{"compound": "gaseous Sb(OEt)", "system": "name: ethoxoantimony", "method": "binary-encounter-Bethe (BEB) theory on Hartree-Fock orbitals with an ωB97M-V threshold", "remark": "not checked against measurements", "total electron impact ionisation cross-section at 50 eV [Å²]": 10.9, "total electron impact ionisation cross-section at 70 eV [Å²]": 11.3, "total electron impact ionisation cross-section at 100 eV [Å²]": 10.8, "total electron impact ionisation cross-section at 200 eV [Å²]": 8.44, "total electron impact ionisation cross-section at 500 eV [Å²]": 4.90, "total electron impact ionisation cross-section at 1000 eV [Å²]": 2.95}